Calculated properties

We ran DD-PBE0 on HSE06 geometries on a pair made of an Al-for-Sn substitution and a N-for-O substitution (Al_Sn–N_O) in rutile SnO2 (charge -1, spin 1/2, about C2v symmetry, nucleus: Sn with 6 O at 2.04 to 2.07 Å, 4.78 Å from the atom with the most spin) (remark: the isotropic part lacks core polarization) and found that its Fermi contact term of the ¹¹⁹Sn hyperfine interaction is 31.3 MHz and its anisotropic ¹¹⁹Sn hyperfine coupling constant b (A∥ = a + 2b) is 0.79 MHz.